DFT results

Crystal, Functional, W_sep [J/m²], Shortest film–substrate distance [Å], Work function difference (TmMg minus NbAs₂) [eV]
cubic TmMg (100) deposited on monoclinic NbAs₂ (20-1), r2SCAN+rVV10, 3.33, 2.63, -1.93